Simulation summary

Crystal	System	Method	Remark	I_IR per cell (in-plane, x + y) [km/mol]
α-cristobalite SiO2(101) with 4.9 single silanols per nm²	band of the symmetric C-H stretch of CH3 bonded to O (3 modes per cell) at the reacting site after the step Hf-O-H* + Ti(OMe)4 → Hf-O-Ti(OMe)3* + MeOH (earlier: HfCl4 binds at O-H and loses Cl as HCl, then H2O replaces the grafted group's Cl with OH, releasing HCl (three times)), 1.6 nm² cell	DFT-PBEsol	not checked against measurements; the product may have lower forms; rough, from few k-points	120